| Crystal | System | Functional | Remark | Optical (conductivity) effective mass of electrons [m₀] | Bare free-carrier plasmon energy [eV] |
|---|---|---|---|---|---|
| wurtzite CdS (P63mc) with Ga on 6.25% of the Cd sites (1.2×10²¹ cm⁻³) | periodic array of neutral dopants, at the undoped r2SCAN+rVV10 lattice, no spin-orbit coupling | HSE06 on r2SCAN geometries | this method missed its lab check | 0.458 | 1.94 |
| rutile GeO2 (P42/mnm) with H/(H+O) = 1.04% (7.5×10²⁰ cm⁻³) | neutral dopants arranged periodically, fixed undoped r2SCAN cell, without spin-orbit interaction | DFT-r2SCAN | the same calculation in HSE06 missed its lab check | 0.582 | 1.33 |
| GaSb:S (F-43m, [S] = 1.1×10²¹ cm⁻³, 6.25% of the Sb sublattice) | without spin-orbit coupling, r2SCAN+rVV10 cell size and shape kept as before doping, periodically spaced neutral dopants | TASK on r2SCAN geometries | the same calculation in HSE06 missed its lab check; the band is ill-defined at some k-points; the mass is rough, as the band is strongly mixed; the sampled k-points may miss some valleys | 0.228 | 2.58 |